Simulation summary

* wz-CoO(0001) with 5.7 bridging OH nm⁻², as a model of the native oxide on cobalt, reaction Ru(tmm)(CO)3 → Ru(tmm)(CO)2* + CO (Ru(tmm)(CO)3 = tricarbonyl(trimethylenemethane)ruthenium) at a full inhibitor layer of butanethiol (bound by BuSH + OH* → C4H9S* + H2O; 5.7 per nm²), less one molecule per cell,, slab cell with a surface area of 1.40 nm²: r2SCAN+rVV10 (remark: not checked against measurements; a higher saddle may lie on the way) apparent activation energy relative to the separated reactants 2.67 eV, activation barrier from the adsorbed state 3.17 eV, change in transition-state energy due to the inhibitor (inhibited − uninhibited, most favorable site on each) 1.98 eV
* bare Cu(111) surface, reaction [C4H9S]* + Ru(C6H6)(chd) → [C4H9S]Ru(C6H6)* + chd (Ru(C6H6)(chd) = (benzene)(1,3-cyclohexadiene)ruthenium) at a full inhibitor layer of butanethiol (bound by BuSH → C4H9S* + ½ H2; 6.1 per nm²), less one molecule per cell,, slab cell with a surface area of 1.48 nm²: r2SCAN+rVV10 (remark: not checked against measurements; from a constrained structure, not a true saddle; its electronic state is in doubt) apparent activation energy relative to the separated reactants 3.71 eV, activation barrier from the adsorbed state 4.32 eV
* W(110) with a (2×1) array of threefold-coordinated O adatoms at a coverage of 0.5 ML, reaction MoO2Cl2 → MoO2Cl* + Cl* at a full inhibitor layer of aniline (bound by aniline → C6H6N* + ½ H2; 3.5 per nm²), slab cell with a surface area of 1.70 nm²: optB88-vdW//r2SCAN+rVV10 (remark: not checked against measurements; the top may be a constrained point on the way into the layer) apparent activation energy relative to the separated reactants 0.13 eV, change in transition-state energy due to the inhibitor (inhibited − uninhibited, most favorable site on each) 1.92 eV
* NiAl(110) (clean surface), reaction [C6H6N]* + Ru(EtCp)2 → EtCp* + [C6H6N]Ru(EtCp) (Ru(EtCp)2 = bis(ethylcyclopentadienyl)ruthenium) at a full inhibitor layer of aniline (bound by aniline → C6H6N* + ½ H2; 4.3 per nm²), slab cell with a surface area of 0.92 nm²: r2SCAN+rVV10 (remark: not checked against measurements; a structure isn't fully relaxed; a surface atom is drawn up, over an unknown barrier; from a constrained structure, not a true saddle) apparent activation energy relative to the separated reactants 4.88 eV, activation barrier from the adsorbed state 5.64 eV